Calculated properties

compound & symmetry & system & functional & calculated band gap [eV] \\
\hline
Hf2 S3 Se3 Ti1 & P1, triclinic & at 4.5 GPa & HSE06+D3(BJ) & 0.22 \\